Simulation summary

4H-SiC (space group #186), interstitial iridium (Ir_i), 4H polytype, charge +2, spin 1/2, about Cs symmetry, nucleus: C with 4 Si at 1.87 to 1.98 Å and 1 Ir at 2.36 Å, 2.36 Å from the atom with the most spin | r²SCAN on HSE06 geometries (remark: this charge is never the stable one; sensitive to the k-mesh; in a test radical the isotropic part was over 25% off the all-electron value) | isotropic ¹³C hyperfine coupling a: 53.8 MHz | axial ¹³C hyperfine coupling b (A∥ = a + 2b): 10.5 MHz
cubic diamond (C), beryllium–carbon defect pair (Be_C–C_i), charge -1, spin 1/2, about C1 symmetry, nucleus: C with 3 C at 1.51 to 1.53 Å and 1 Be at 1.65 Å, 2.25 Å from the atom with the most spin | DD-PBE0 on HSE06 geometries (remark: this charge is never the stable one) | isotropic ¹³C hyperfine coupling a: 54.1 MHz | axial ¹³C hyperfine coupling b (A∥ = a + 2b): 6.80 MHz | net spin on the atom (in its Voronoi cell): 0.060 electrons